When an O atom (in a molecule with no bond to the surface; bonded to H and C; accepting 2 H bonds from O, donating an H bond to O) of intact adsorbed iPrOH on α-cristobalite SiO<sub>2</sub>(101) with 4.9 Q³ silanols/nm² (surface coverage 0.61 nm⁻²) is calculated with HSE06 ΔSCF on r2SCAN+rVV10 geometries (remark: its lab check passed, but had no case like this), the O 1s core-level binding energy (CLBE, from the surface's pre-adsorption vacuum level, aligned to one measured peak) is 538.62 eV and the ΔBE(O 1s) vs. the substrate peak is 0.67 eV. When an O atom (bonded to H and C; donating an H bond to F, donating an H bond to O) of intact adsorbed hexafluoroacetylacetone (enol) on fluorinated monoclinic HfO<sub>2</sub>(-111) surface (18.3 F/nm²) (surface coverage 0.76 nm⁻²) is calculated with HSE06 ΔSCF on r2SCAN+rVV10 geometries (remark: its lab check passed, but had no case like this; the surface is metastable, as it has a lower form; a bond of the surface opens), the O 1s core-level binding energy (CLBE, from the surface's pre-adsorption vacuum level, aligned to one measured peak) is 540.58 eV and the ΔBE(O 1s) vs. the substrate peak is 2.63 eV.